First-principles data

- α-Al2O3 (R-3c), N on O's site next to N on O's site, charge +2, spin 1, about C1 symmetry, nucleus: Al with 5 O at 1.79 to 1.98 Å and 1 N at 2.25 Å, 2.25 Å from the atom with the most spin: HSE06 aluminum-27 nuclear quadrupole coupling eQV_zz/h 4.40 MHz, η_Q 0.29, Voronoi spin population of the atom 0.027 electrons, N_s↑ − N_s↓ in the atom's PAW sphere 0.002 electrons, l = 1 component of the spin population in the atom's PAW sphere 0.007 electrons, d-orbital spin population in the atom's PAW sphere 0.006 electrons
- 2H-aluminum nitride, substitutional arsenic impurity at the aluminum site, charge +1, spin 1/2, about Cs symmetry, nucleus: Al with 4 N at 1.88 to 1.90 Å, 7.71 Å from the atom with the most spin, mean of 2 alike: PBEsol on HSE06 geometries (remark: this charge is never the stable one) aluminum-27 nuclear quadrupole coupling eQV_zz/h 1.70 MHz, Voronoi spin population of the atom 0.002 electrons